{"formula": "orthorhombic Sn3GeO8", "sg": "Immm, #71", "xc": "DFT-PBE", "energy relative to the composition-weighted average of SnO2 and GeO2 in their P42/mnm forms [meV per atom]": 30.41}